DFT results

With PET-OMat-S (machine-learned potential), we obtain for ruthenium nickel silicide (RuNi2Si6) (Immm) (remark: without LO-TO splitting) a highest-frequency Γ mode without LO–TO splitting of 375 cm^-1.